Calculated properties

PET-OMat-S (machine-learned potential) run on GaB3As4 [P-43m] finished: mixing enthalpy with respect to F-43m GaAs and F-43m BAs = 175.0 meV/atom
DFT (PBEsol) run on GaBAs2 [P-4m2] (remark: doubtful: the cell and its end members may not have kept one structure) finished: mixing enthalpy with respect to F-43m GaAs and F-43m BAs = 181.9 meV/atom